Simulation summary

| Formula | Symmetry | Case | Method | Result |
|---|---|---|---|---|
| LiSc7Zn8 | Pm-3m | - | r2SCAN | net moment 0.00 μB per atom |
| LiYS2 | R-3m | - | r2SCAN+rVV10 | computed least direct gap 3.34 eV |
| tantalum carbide (Ta₂C) | Pbcn | (0 1 0) facet | r2SCAN | surface energy 3.56 J/m² |
| V-Ni-Ru compound V₅Ni₂Ru | P4̄m2 | - | r2SCAN | energy of formation -0.23 eV per atom |